Calculated properties

## (2×2)-O/Ru(0001) (0.25 ML, hcp hollow), surface Ru atom (bonded to H, O and 9 Ru, and to O of the adsorbate; 1.1 Å below the adsorbate-free surface's top heavy atom) beside the adsorbed product of the step MeOH → OMe* + H* (MeOH dissociates at a bond to H), coverage 0.99 per nm²
RPBE ΔSCF on r2SCAN+rVV10 geometries results
remark: the product may have lower forms
Ru 3d5/2 BE (vs. EF, one-point calibration to experiment): 280.25 eV
Ru 3d5/2 chemical shift referenced to the substrate's own Ru 3d5/2 line: 0.25 eV